First-principles data

At the PBE0-D3(BJ) level, the gas-phase reaction ZnMe(SH) → ZnMe + SH shows a Zn-S internuclear distance to the outgoing ligand in the undissociated reactant of 2.159 angstrom, a cumulative Wiberg-Mayer bond order of the leaving ligand to the remaining fragment of 0.53, a relaxed force constant of the cleaved bond, before cleavage of 207 N/m, an atoms-in-molecules (AIM) charge on the leaving ligand in the reactant of -0.48 e and an unrelaxed electronic dissociation energy of 369 kJ mol⁻¹.